Computed values

monoclinic ZrO₂ (P2₁/c), scandium–chlorine defect pair (Sc_Zr–Cl_O), q = +2, 3-coordinate O site, point group C1 / r2SCAN meta-GGA / Cl–O bond length at the defect 1.724 Å / total spin magnetic moment 0 Bohr magnetons